First-principles data

formula  space group  case  functional  remark  formation enthalpy [eV per atom]  measured
Ca2HfGeO6  I4/m  -  DFT (r2SCAN)  -  -3.12  -
Lu2ZnSi2  Immm  -  DFT-PBEsol  -  -0.66  -
D0a MoNi$_3$  -  -  PET-OMat-S (machine-learned potential)  -  -0.10  -
Mg$_2$CuInSe$_4$  P1  P1 order with 50% unlike pairs  MACE-MPA-0 (machine-learned potential)  -  -0.81  -
SrPt$_2$GaAl  I-4m2  -  hybrid DFT (HSE06)  doubtful: it includes the strain energy of another functional's geometry  -0.99  -
YPt$_2$P$_2$  P4/nmm  -  hybrid DFT (HSE06)  doubtful: it includes the strain energy of another functional's geometry  -1.09  -
InGa2Se4  Pm  -  DFT (LDA)  doubtful: it includes the strain energy of another functional's geometry  -0.49  -
NaCuZrO$_3$  Cmcm  -  DFT (r2SCAN)  -  -2.35  -
Ta$_2$Nb$_2$GeP$_7$  P1  -  DFT (r2SCAN)  -  -0.65  -
CaMgTa$_4$O$_{10}$  Amm2  -  vdW-DF-cx  doubtful: it includes the strain energy of another functional's geometry  -2.65  -
YScPt$_2$  P4/mmm  -  PET-OMAD-S (machine-learned potential)  -  -1.18  -
Pd$_4$AgAuSn$_2$  P4/nmm  -  DFT-PBEsol  -  -0.41  -
Cu$_3$Sn$_2$Sb  P4/mmm  -  DFT-PBEsol  -  0.21  -
Mg$_4$Pd$_3$Cu  Cmmm  -  DFT (LDA)  doubtful: it includes the strain energy of another functional's geometry  -0.56  -
BiSb$_3$As$_4$Te$_4$  Cm  -  r2SCAN+rVV10  doubtful: it includes the strain energy of another functional's geometry  0.02  -
Zr$_2$TaTe$_6$  C2/m  -  rev-vdW-DF2  -  -0.69  -
CaLaAu$_2$Pb$_2$  P-3m1  -  hybrid DFT (HSE06)  -  -0.69  -
BaSr2CaTe4  P2/m  -  optB88-vdW  doubtful: it includes the strain energy of another functional's geometry  -1.82  -
Hf$_2$Mn  I4/mmm  -  PET-OMat-S (machine-learned potential)  -  -0.08  -
In2SbAs  P-6m2  -  DFT-PBEsol  -  0.01  -
Cu8In2Sb  C2/m  -  SevenNet-0 (machine-learned potential)  doubtful  0.08  -
SnSi5  Fmm2  -  MACE-MPA-0 (machine-learned potential)  -  0.17  -
Co$_3$Ga  Fm-3m  -  MACE-MPA-0 (machine-learned potential)  -  -0.10  -
SbAgSe2  R-3m  -  rVV10  -  -0.18  SbAgSe2 (Fm-3m): formation enthalpy -91 kJ/mol (298 K, EMF)